DFT-PBEsol gives hexagonal tantalum diboride (remark: without LO-TO splitting) an ω$_{max}$(Γ) of 809 cm⁻¹. SevenNet-0 (machine-learned potential) predicts that MgZnAl4O8 (F-43m) (remark: without LO-TO splitting) has an ω$_{max}$(Γ) of 729 cm⁻¹. DFT-PBE gives WIr$_3$ (No. 221) (remark: without LO-TO splitting) an ω$_{max}$(Γ) of 163 cm⁻¹. SevenNet-l3i5 (machine-learned potential) gives Nb$_5$P$_6$ (No. 193) (remark: without LO-TO splitting) an ω$_{max}$(Γ) of 398 cm⁻¹.